Calculated properties

compound & space group & method & result \\
\hline
SrSiF₆ & R3̄m & diffusion Monte Carlo on cohesion (with LDA's fixed nodes) & E_coh (DMC) 5.34 eV per atom \\
ZrVO₄ & P2/c & r²SCAN+U & calculated minimum direct energy gap 1.43 eV \\